Simulation summary

- SiH2Cl2(ads) → SiH2Cl(ads) + Cl(ads) on Si-terminated CoSi2(111) at an EtCp precoverage of 3.4 nm⁻², 1.49 nm² cell: harmonic transition-state theory on optB88-vdW//rev-vdW-DF2 (remark: the same calculation in rev-vdW-DF2 missed its lab check on clean surfaces' barriers; the layer rearranges into a lower form than its reference; the layer has a lower arrangement that the search missed; only an estimate, as no saddle converged) log10 of the reverse rate coefficient in s⁻¹ per surface site at 300 °C, for unit coverages of the reacting species -0.8
- the reaction WCl6* → WCl5* + Cl* on Si-terminated tetragonal WSi2(112) precovered with 4.8 CH3 per nm², 1.24 nm² cell: harmonic transition-state theory on optB88-vdW//rev-vdW-DF2 (remark: the same calculation in rev-vdW-DF2 missed its lab check on clean surfaces' barriers; an adsorbed state may be short-lived; the barrier may be too high, as the path starts above the reactants' lowest state; the layer rearranges into a higher form than its reference, and a lower one may exist) log10 of the reverse rate coefficient in s⁻¹ per surface site at 300 °C, for unit coverages of the reacting species 8.8
- surface reaction SiBrI3_ads → SiI3_ads + Br_ads on C54-type TiSi2(131) terminated by both Si and Ti atoms (axis convention a < b < c): harmonic transition-state theory on RPBE//rev-vdW-DF2 (remark: it probably has a faster way to split; only an estimate, as no saddle converged; a reactant or product has no intact minimum) log10 of the reverse rate coefficient in s⁻¹ per surface site at 300 °C, for unit coverages of the reacting species -1.9
- the reaction Ta((CH3)3CN)(N(CH3)2)3(NH3)* → Ta((CH3)3CN)(N(CH3)2)2(NH3)* + N(CH3)2* on N-terminated ε-TaN(10-11): harmonic transition-state theory on r²SCAN+rVV10//rev-vdW-DF2 (remark: the same calculation in rev-vdW-DF2 missed its lab check on barriers) log10 of the reverse rate coefficient in s⁻¹ per surface site at 300 °C, for unit coverages of the reacting species -8.6